Computed values

At the vdW-DF2 level, a neutral Zn vacancy (site 2 of 2) in Sc2Zn3Si in Fmmm (36-atom cell, from the pure elements) (remark: doubtful: it includes the strain energy of another functional's geometry) shows a defect formation energy of 0.47 eV.
At the HSE level, the Al_Ga defect in GaInCa2N2 in P4mm, no. 99 (1 out of 4) shows a substitution energy of -0.27 eV.
According to r²SCAN, the Pt_Co defect in CoV3 in Pm-3n, no. 223 (1 out of 8) has a lattice constant a of 4.639 Å, a mean distance from the doped site to its 12 nearest neighbours of 2.644 Å and a change in volume per atom of 1.502 %.
At the OFR2 level, the W_Nb defect in niobium diarsenide in C2/m, no. 12 (1 out of 16) (remark: doubtful: it includes the strain energy of another functional's geometry) shows a substitution energy of 1.43 eV.
At the GGA-PBEsol level, the (101) surface of U3Si in I4/mcm (4.8 Å film) shows a surface energy of 1.90 J/m².
At the HSE level, a neutral Ge vacancy (site 2 of 3) in Sn2Ge3SSe4 in Cm (30-atom cell, from the pure elements) (remark: doubtful: it includes the strain energy of another functional's geometry) shows a defect formation energy of -0.20 eV.
According to GGA-PBEsol, Ni2As in Fm-3m, no. 225 has a bulk modulus of 172 GPa.
At the r²SCAN level, the (110) surface of Pt2NiCu3 in C2/m (10.1 Å film) shows a work function of 4.73 eV.
According to LAK, a (0001) slab of gadolinia (≈12 Å thick, O → Se substitution at the outermost O sites) has a largest spin moment on one atom of 6.731 μB.
At the GGA-PBEsol level, GaInS2 in C2/c, no. 15 shows an energy of formation of -0.55 eV per atom.
According to MACE-MPA-0 (machine-learned potential), the V_Pt^{×} defect (next to 2 Ni, 8 Pt and 2 Zn) in Zn2NiPt6 in Fmmm, no. 69 (27-atom supercell, referenced to the pure elements) has a defect formation energy of 1.38 eV.
According to HSE, the Ba_i^{×} defect in CdBa2Se2F2 in P-4m2, no. 115 (28-atom supercell, referenced to the pure elements) (remark: doubtful: it includes the strain energy of another functional's geometry) has a defect formation energy of 0.30 eV.
According to DD-PBE0, the Ti_Sc defect in Sc2KF7 in Cmmm, no. 65 (with 25% titanium) (remark: doubtful) has a computed widest gap near the Fermi level of 6.657 eV.
At the MACE-MPA-0 (machine-learned potential) level, a TiZr3N4(100) slab in I4/mmm, no. 139 (4.5-Å-thick slab) shows a surface energy of 1.37 J/m².
At the HSE level, a TcRb2Br2I4(001) slab in C2/m, no. 12 (12.6-Å-thick slab) (remark: doubtful: it includes the strain energy of another functional's geometry) shows a surface energy of 0.05 J/m².
According to GGA-PBEsol, a ZnSrAsF(100) slab in P4/nmm, no. 129 (6.1-Å-thick slab) has a computed band gap of 0.51 eV.
At the HSE06+D3(BJ) level, GaInSeTe in P3m1, no. 156 shows a computed widest gap near the Fermi level of 0.594 eV and a computed gap between filled and empty levels of 0.594 eV.
At the GFN1-xTB (tight binding) level, Al3GaP3Sb in R3m, no. 160 shows a shear modulus (Hill average) of 29.96 GPa, a Young's modulus (Hill average) of 78.80 GPa, an elastic constant C11 of 117.1 GPa, an elastic constant C12 of 52.09 GPa, an elastic constant C13 of 44.78 GPa and an elastic constant C33 of 122.2 GPa.
At the GGA-PBEsol level, a NiTiSc(001) slab in Pnma, no. 62 (14.7-Å-thick slab) shows a surface energy of 1.94 J/m².
At the r2SCAN-L level, the Ti_V defect (site 1 of 2) in V2NbTa3C6 in P4mm, no. 99 (1 out of 8) shows a density of states within about 0.4 eV of the Fermi level of 0.417 states/eV per atom.
According to HSE, a Zn2Cs2STe2(110) slab in C2/m, no. 12 (8.2-Å-thick slab) has a mean distance to the nearest neighbour of 2.680 Å, a distance between the film's outermost nuclei of 7.745 Å and a shortest distance between two atoms of 2.239 Å.
According to MS-PBEl, Hg4CdSeSTe3 in Pm, no. 6 (remark: doubtful: it includes the strain energy of another functional's geometry) has an energy of formation of -0.21 eV per atom.
According to GGA-PBEsol, BaPdCuGa2 in P4/nmm has an energy of formation of -0.46 eV per atom.
At the HSE level, AlPd2Sr in Pmmn, no. 59 shows a density of states within about 0.2 eV of the Fermi level of 0.264 states/eV per atom.